wurtzite AlN (P63mc), Fe on Al's site, charge 0, spin 5/2, about C3v symmetry, nucleus: N with 4 Al at 1.89 to 1.90 Å, 3.07 Å from the atom with the most spin by HSE -> ¹⁴N A-tensor eigenvalue of smallest magnitude -0.17 MHz, intermediate-magnitude principal value of the ¹⁴N hyperfine tensor -0.17 MHz, A(¹⁴N) principal value (largest in magnitude) 0.57 MHz, core spin-polarisation contribution to the ¹⁴N Fermi contact term -0.08 MHz